DFT results

With r2SCAN, we obtain for HoPd2Ge2 [I4/mmm] an elastic stiffness constant C11 of 170 GPa, an elastic stiffness constant C12 of 79.8 GPa, an elastic stiffness constant C13 of 115 GPa, an elastic stiffness constant C33 of 193 GPa, an elastic stiffness constant C44 of 45.2 GPa and an elastic stiffness constant C66 of 28.9 GPa.